| Formula | Space group | System | Theory | Result |
|---|---|---|---|---|
| α-Li<sub>3</sub>AlH<sub>6</sub> | - | [0001] axis strained uniaxially by +1% | DFT (PBEsol) | mean electron mass 0.62 electron masses |
| Al<sub>3</sub>B<sub>5</sub>N<sub>8</sub> | Amm2 | P = 6 GPa | rev-vdW-DF2 | mean electron mass 0.82 electron masses |
| AgAl<sub>4</sub> | P-6m2 | +2% (11-20) biaxial strain, out-of-plane dimension fixed | r2SCAN+D4 | theoretical band gap 0.0 eV |
| BaAuInAs2 | P3m1 | -3% uniaxial strain along [0001] | optB88-vdW | volume 28 Å³ per atom |